Simulation summary

compound, space group, case, functional, remark, ⁶⁹Ga isotropic hyperfine coupling [MHz], dipolar hyperfine coupling T(⁶⁹Ga) (A∥ = A_iso + 2T) [MHz]
zinc-blende GaAs, F-43m, "Ga vacancy, charge -1, spin 1, about C3v symmetry, nucleus: Ga with 4 As at 2.46 to 2.48 Å, 2.46 Å from the atom with the most spin, mean of 6 alike", PBEsol on HSE06 geometries, probably depends on the cell's size; the isotropic part lacks core polarization, 2.11, 3.18
wurtzite GaN, -, "Li on the Ga site, charge 0, spin 1, about Cs symmetry, nucleus: Ga with 4 N at 1.94 to 1.95 Å, 3.54 Å from the atom with the most spin", DD-PBE0 on HSE06 geometries, the isotropic part lacks core polarization, -6.58, 0.25
InGaZnO4 (indium gallium zinc oxide), P2/m, "Al on the Zn site neighboring a Zn vacancy, Ga and Zn ordered in rows, charge 0, spin 1/2, about C1 symmetry, nucleus: Ga with 4 O at 1.87 to 1.88 Å, 2.36 Å from the atom with the most spin", PBEsol on HSE06 geometries, this charge is never the stable one; the isotropic part lacks core polarization, -47.1, 0.72
beta-Ga2O3, C2/m, "vacancy of Ga, charge -2, spin 1/2, on the Ga site with 4 O at a mean 1.84 Å, about Cs symmetry, nucleus: Ga with 4 O at 1.83 to 1.87 Å, 4.29 Å from the atom with the most spin", r2SCAN on HSE06 geometries, the state is in doubt; the isotropic part lacks core polarization; in a test radical the isotropic part was over 25% off the all-electron value, -5.84, 0.42
α-quartz SiO2, P3_221, "C on the O site neighboring Ga on the Si site, charge 0, spin 1/2, about C1 symmetry, nucleus: Ga with 2 O at 1.75 to 1.77 Å and 1 C at 1.89 Å, part of the defect, 1.89 Å from the atom with the most spin", PBEsol on HSE06 geometries, the isotropic part lacks core polarization, -219, 5.75
zinc-blende GaP, -, "gallium–phosphorus divacancy, charge +1, spin 1/2, about Cs symmetry, nucleus: Ga with 4 P at 2.34 to 2.38 Å, 2.35 Å from the atom with the most spin, mean of 2 alike", DFT-HSE06, the isotropic part lacks core polarization, -44.9, 4.66